- Cu3Al (100)/CaF2 (111) interface: r²SCAN+rVV10 d_min (film–substrate) 1.89 Å, interface dipole barrier 1.51 eV